First-principles data

According to r2SCAN+rVV10, octafluorocyclobutane adsorbed on Si0.5Ge0.5(100)-(2×1), with one Cl on each dimer atom (coverage 0.82 per nm², intact) (remark: one random arrangement of the alloy) has a shortest adsorbate-surface F(ads)···Cl(surf) contact (non-bonded) of 3.17 Å.